1. GaF<sub>3</sub>(01-12) with one added GaF<sub>3</sub> unit, reaction GaBr3* → GaBr3(g) at the added Ga atom (originally bonded to 6 F), 2.01 nm² cell: ωB97M-V//r2SCAN+rVV10 (remark: not checked against measurements) desorption energy of the etching product 2.17 eV
2. hexagonal lanthana, substitutional nitrogen on the oxygen site (N<sub>O</sub>), net spin 0 μB at charge +1 and 1 μB at charge 0, in a metastable form at charge 0: DD-r2SCAN (remark: one charge is never the lowest (negative U)) generalized coordinate change ΔQ, charge states +1/0 4.36 amu^½ Å, maximum displacement of any atom between the q = +1 and q = 0 geometries 0.40 Å
3. atomic O adsorbate on Al-terminated RuAl(100) with a preadsorbed O density of 13.0 per nm², 1.07 nm² cell: r2SCAN+rVV10//rev-vdW-DF2 (remark: the same calculation in rev-vdW-DF2 missed its lab check on clean surfaces; the surface itself rearranges; the layer rearranges into a lower form than its reference; may include a further rebuilding of the surface) formation energy relative to H<sub>2</sub>O(g) and H<sub>2</sub>(g) -1.19 eV, change in adsorption energy relative to the clean surface (positive = weaker binding) -0.24 eV
4. boron nitride (F-43m), vacancy–magnesium complex (Vac<sub>B</sub>–Mg<sub>B</sub>), charge -1, spin 1/2, about C1 symmetry, nucleus: N with 4 B at 1.55 to 1.58 Å, 2.42 Å from the atom with the most spin: hybrid DFT (HSE06) (remark: the ground state is unsure) a<sub>iso</sub>(¹⁴N) 6.83 MHz, nitrogen-14 anisotropic hyperfine parameter (A∥ − a)/2 2.45 MHz, ¹⁴N NQCC 0.18 MHz, η 0.20, ∫(ρ↑ − ρ↓) dV over the atom's Voronoi cell 0.038 electrons, PAW-sphere s spin population of the atom 0.003 electrons
5. bixbyite yttria, silicon–silicon complex (Si<sub>Y</sub>–Si<sub>Y</sub>), charge +2, C1 symmetry, local vibrational mode: the 2nd highest of 8: DFT (r2SCAN) (remark: its lab check passed, but had no case like this) Δω<sub>harm</sub> (²⁸Si → ³⁰Si, both defect Si atoms) -11.4 1/cm, harmonic wavenumber shift Δν for ¹⁸O-for-¹⁶O substitution at one oxygen atom 1.66 Å from the defect's silicon -15.1 1/cm
6. aluminum nitride, zirconium–yttrium complex (Zr<sub>Al</sub>–Y<sub>Al</sub>), charge -1, spin 1, about Cs symmetry, nucleus: Al with 4 N at 1.86 to 1.89 Å, 2.91 Å from the atom with the most spin, mean of 2 alike: hybrid DFT (HSE06) (remark: sensitive to the k-mesh; the isotropic part lacks core polarization) smallest-magnitude principal component of A(²⁷Al) 0.95 MHz, intermediate-magnitude principal value of the ²⁷Al hyperfine tensor 1.60 MHz, principal ²⁷Al hyperfine coupling of largest magnitude 4.10 MHz
7. amorphous In-Ga-Zn oxide (In:Ga:Zn = 1:1:2), O atom (bonded to 2 Ga and 1 Zn; 3.39 Å from the defect) at an O vacancy holding one H (charge +1; as H on metal; the missing O was bonded to 2 Ga and 1 Zn; nearest metals Ga at 1.8 Å, Zn at 2.2 Å, Ga at 2.9 Å, Zn at 3.1 Å and Zn at 3.2 Å): LAK on r2SCAN geometries (remark: such values missed their lab check; a learned potential made the glass; includes a lasting rearrangement of the glass) electric quadrupole coupling constant C_Q of the O-17 nucleus 4.44 MHz
8. β-Si<sub>3</sub>N<sub>4</sub>(0001) surface terminated with 6.0 NH<sub>2</sub> and 6.0 NH per nm², band of the antisymmetric N-H stretch of NH2 bonded to Hf (the higher in wavenumber of 2 such; one mode per cell) at the reacting site before the step N-HfCl(NH2)2* + NH3 → N-Hf(NH2)3* + HCl (earlier: HfCl4 binds at N-H and loses Cl as HCl, then NH3 replaces the grafted group's Cl with NH2, releasing HCl (twice)), 1.5 nm² cell: DFT-PBEsol (remark: not checked against measurements; rough, from few k-points) absolute IR intensity A per cell (E ∥ surface, both directions summed) 1.0 km/mol
9. CH<sub>2</sub>CHCH on Al/Rh-terminated RhAl(110) with 5.9 preadsorbed Al(CH<sub>3</sub>) per nm², 1.01 nm² cell: RPBE//rev-vdW-DF2 (remark: the same calculation in rev-vdW-DF2 missed its lab check on clean surfaces; the layer rearranges into a higher form than its reference, and a lower one may exist; an adsorbed state may be short-lived) formation energy relative to CH<sub>4</sub>(g) and H<sub>2</sub>(g) 6.10 eV, change in adsorption energy relative to the clean surface (positive = weaker binding) 1.80 eV
10. Ga-Zn-O in the amorphous phase (Ga:Zn at. ratio 1:1), O atom (of a hydroxyl; neighbours Zn at 1.95 Å (which has 4 O), Zn at 1.95 Å (4 O), Zn at 2.35 Å (4 O); H at 0.970 Å; 0.97 Å from the defect) at interstitial H (charge +1; as a hydroxyl; nearest metals Zn at 2.3 Å, Zn at 2.4 Å, Zn at 2.5 Å, Zn at 2.8 Å and Zn at 3.2 Å), 1 eV broadening, energy scale calibrated to ZnO's measured peak: r2SCAN with half a core hole (remark: such values missed their lab check; a learned potential made the glass) X-ray absorption onset E<sub>onset</sub> at the O K edge (0.25 Mb criterion) 534.21 eV, spectral centroid E<sub>c</sub> of the oxygen K-edge absorption in the range 528 to 548 eV 540.06 eV, position of the 1st of 3 absorption peaks at the O K edge 537.3 eV, O K-edge photoabsorption peak location (no. 2 of 3) 544.3 eV, O K-edge photoabsorption peak location (no. 3 of 3) 547.1 eV
11. low-cristobalite SiO<sub>2</sub>(101) covered with OCH<sub>3</sub> at an areal density of 4.9 nm⁻², Cl atom (in BCl2; bonded to B; one of 2 alike) of reacted BCl3 (split into BCl2 (on O) and CH3Cl (with CH3 from the slab, with no bond to the surface)), coverage 0.61 per nm²: r2SCAN+rVV10 (remark: other products may be lower) Cl–B bond length 1.76 Å, height above the topmost non-hydrogen atom of the adsorbate-free surface 1.4 Å
12. cubic diamond (carbon), silicon–vacancy pair (Vac<sub>C</sub>–Si<sub>C</sub>), net spin 1 μB at charge +1 and 2 μB at charge 0: hybrid DFT (HSE06) generalized coordinate change ΔQ, charge states +1/0 0.47 amu^½ Å, maximum displacement of any atom between the q = +1 and q = 0 geometries 0.08 Å